Simulation summary

With GGA-PBEsol, we obtain for Na3Ca2Cl7 (I4/mmm) an electron effective mass of 0.55 m_e.

Calculations on ScNbSe2Te2 (P-6m2) with LDA+SOC yield a computed band-gap energy of 0.00 eV.

Calculations on SnGeS4 (I-4) (+1.6% uniaxial strain along [100]) with GGA-PBE (remark: doubtful) yield a harmonic mean of the directional hole effective masses of 0.621 m_e.

With GGA-PBEsol, we obtain for YInP2 (P4/mmm) a lowest zone-center optical phonon frequency (negative if imaginary) of 31.30 cm-1.

Calculations on NbSiO4 (Cmmm) (under 3 GPa pressure) with GGA-PBEsol yield a density of states within about 0.2 eV of the Fermi energy of 0.206 states/eV per atom.

With GGA-PBEsol, we obtain for SrAl2ZrO6 (Imm2) a V/N of 10.3 Å^3/atom.

With SevenNet-0 (machine-learned potential), we obtain for CdPd6Au (P4/mmm) an arithmetic mean of the Voigt and Reuss shear moduli of 28.94 GPa, a polycrystalline Young's modulus (Hill) of 81.35 GPa, an elastic stiffness c11 of 159.8 GPa, an elastic stiffness c12 of 135.2 GPa, an elastic stiffness c13 of 134.2 GPa and an elastic stiffness c33 of 165.0 GPa.

With r2SCAN+rVV10, we obtain for ordered W0.5Mo0.5O3 (P4/mmm) (under 5 GPa pressure) a computed band-gap energy of 0.20 eV.